CSi11 in P3m1 was studied in GFN1-xTB (tight binding), where its density of states N(E) averaged over approximately EF ± 0.4 eV equals 0.097 states/eV per atom.
Within r2SCAN meta-GGA, Mg5NbO6 in C2/m (remark: doubtful: a missing or small moment may come from starting with too little spin, or none) is found to have a density of states N(E) averaged over approximately EF ± 0.4 eV of 0.573 states/eV per atom.
monoclinic Ge4HfSc in Pm was studied in optB86b-vdW, where its density of states N(E) averaged over approximately EF ± 0.4 eV equals 0.313 states/eV per atom.
rhombohedral S2V in R-3m was studied in r2SCAN+D3(BJ)-ATM, where its density of states N(E) averaged over approximately EF ± 0.4 eV equals 0.531 states/eV per atom, its spin polarization near EF equals 62.18 % and its maximum spin magnetic moment on a single atom equals 1.058 μ_B.